Simulation summary

* LaOBiSeS, nanosheet: LDA (remark: doubtful: it includes the strain energy of another functional's geometry) mixing energy relative to isostructural LaOBiS$_{2}$ and LaOBiSe$_{2}$ sheets -16.66 meV per atom
* La$_{2}$O$_{2}$Bi$_{2}$Se$_{3}$S, nanosheet: r2SCAN (remark: doubtful: it includes the strain energy of another functional's geometry) mixing energy relative to isostructural LaOBiS$_{2}$ and LaOBiSe$_{2}$ sheets -8.933 meV per atom